Computed values

crystal	system	method	d_min(N–Al), adsorbate N to surface Al [angstrom]	d_min(N–Ni), adsorbate N to surface Ni [angstrom]	d_min(C–Ni), adsorbate C to surface Ni [angstrom]	longest intra-adsorbate C-C bond length [angstrom]	d_max(C-N) within the adsorbate [angstrom]
iPr-dad adsorbed on Al/Ni-terminated NiAl(110)	iPr-dad: 1,4-diisopropyl-1,4-diazabutadiene	rev-vdW-DF2	1.93	2.06	2.08	1.53	1.50